Q: What does PBEsol give for tetragonal SrTiO₃(100) (space group I4/mcm) (8.2 Å slab)?
A: The nearest-neighbor distance averaged over all atoms is 1.992 Å, the slab thickness d between the centres of the outermost atoms is 7.507 Å and the smallest interatomic separation is 1.755 Å.

Q: What does r²SCAN give for TaNbAsP (space group Pc)?
A: The lattice parameter along the a axis is 4.796 Å, the b is 4.803 Å, the cell parameter along the c axis is 6.261 Å, the density is 9.468 g cm⁻³, the nearest-neighbor distance averaged over all atoms is 2.560 Å and the lattice parameter β (conventional cell) is 112.5 degrees.